When 1T-PdS2 (P-3m1) is calculated with r2SCAN+rVV10, the PDOS(EF) of palladium 4d orbitals per eV per atom of Pd is 0.24 and the PDOS(EF) of sulfur 3p orbitals per eV per atom of S is 0.25.